DFT results

LAK gives cubic V<sub>3</sub>Pd (Pm-3m) (remark: doubtful: it includes the strain energy of another functional's geometry) an enthalpy of formation of 0.11 eV atom⁻¹.
r2SCAN meta-GGA predicts that monoclinic ordered Sn<sub>0.5</sub>Ge<sub>0.5</sub>S<sub>0.5</sub>Se<sub>1.5</sub> (P2<sub>1</sub>/m) (remark: doubtful: it includes the strain energy of another functional's geometry) has an enthalpy of formation of -0.29 eV atom⁻¹.
r2SCAN meta-GGA gives Sr4PbSe5 (I4/mmm) an enthalpy of formation of -2.04 eV atom⁻¹.
PET-OMat-S (machine-learned potential) predicts that Ti3Pd4 (I4/mmm) has an enthalpy of formation of -0.57 eV atom⁻¹.
HSE06 hybrid DFT predicts that tetragonal AuAlTiSe<sub>4</sub> (I-4) has an enthalpy of formation of -0.79 eV atom⁻¹.
r2SCAN meta-GGA predicts that Y4PSb3 (Cmmm) has an enthalpy of formation of -1.48 eV atom⁻¹.
PET-OMat-S (machine-learned potential) gives Ta2W4C3N3 (P3m1) an enthalpy of formation of -0.42 eV atom⁻¹.
r2SCAN meta-GGA predicts that trigonal PdPtNiTe<sub>6</sub> (P312) (remark: doubtful: it includes the strain energy of another functional's geometry) has an enthalpy of formation of -0.33 eV atom⁻¹.